Simulation summary

ωB97M-V/SMD//B3LYP-D4 predicts that aqueous Si-N bond rupture in the Si(OSiH3)(NH2)2-NHSiH3 cluster model of Si oxynitride with H3PO4 and H3O⁺ as co-reactants (associative reaction path, 1 M etchant as a preformed complex, 3 added explicit waters) (remark: this method missed its lab check) has an electronic energy of the sixth intermediate relative to the separated reactants (adduct) of -217.1 kJ/mol, an electronic energy of the seventh transition state relative to the separated reactants (Si-N breaks) of -175.1 kJ/mol and a relative electronic energy of the product complex (separated reactants set to zero) of -225.1 kJ mol⁻¹.